r²SCAN predicts that a neutral missing selenium atom (6-fold site) in rhombohedral Sr3La3ScSe8 (R-3m) (30 atoms/cell) has a DOS within ~0.4 eV of EF of 0.422 states/eV per atom.
r2SCAN+rVV10 predicts that zinc-site gallium in rhombohedral Zn2SbNi3O8 (R-3m) (site fraction 1/4) (remark: not the ground state) has a DOS within ~0.4 eV of EF of 0.204 states/eV per atom, a spin polarization near EF of 70.32 %, a cell spin magnetic moment of 11 μ_B and a largest local spin magnetic moment μ_spin of 1.572 μ_B.
r²SCAN gives nitrogen-site phosphorus in cubic antiperovskite copper palladium nitride (site fraction 1/7) a DOS within ~0.4 eV of EF of 0.114 states/eV per atom.
HSE06 predicts that a neutral missing ruthenium atom (4-fold site) in hexagonal ZrRu6P4 (P-6m2) (33 atoms/cell) has a DOS within ~0.4 eV of EF of 0.307 states/eV per atom.
r²SCAN gives a neutral Ga vacancy in ZrPtGa (P63/mmc) (36-atom cell) a DOS within ~0.4 eV of EF of 0.613 states/eV per atom.
PBEsol predicts that a neutral missing manganese atom in hexagonal MnPd3 (P6_3/mmc) (24 atoms/cell) has a DOS within ~0.4 eV of EF of 1.104 states/eV per atom, a spin polarization near EF of 10.98 %, a cell spin magnetic moment of 24 μ_B and a largest local spin magnetic moment μ_spin of 3.963 μ_B.
r²SCAN gives molybdenum-site niobium (next to 6 Ge and 4 Si) in monoclinic WMo2Ge3Si3 (Cm) (site fraction 1/6) a DOS within ~0.4 eV of EF of 0.202 states/eV per atom.
LDA predicts that tellurium-site iodine in orthorhombic Y4As3Te (Pmmm) (site fraction 1/4) has a DOS within ~0.4 eV of EF of 0.272 states/eV per atom.
HSE06 gives orthorhombic Au2Ag (Cmcm) a DOS within ~0.4 eV of EF of 0.228 states/eV per atom.
AM05 gives rhombohedral Yb3Pt4 (R-3) a DOS within ~0.4 eV of EF of 0.465 states/eV per atom.
r²SCAN gives scandium-site niobium in tetragonal Sc4RuIr3 (I4/mmm) (site fraction 1/16) a DOS within ~0.4 eV of EF of 0.233 states/eV per atom.
r2SCAN+SOC gives a neutral gold-on-hafnium antisite defect (10-fold site) in tetragonal Hf3Au5 (P4/mmm) (32 atoms/cell) a DOS within ~0.4 eV of EF of 0.433 states/eV per atom.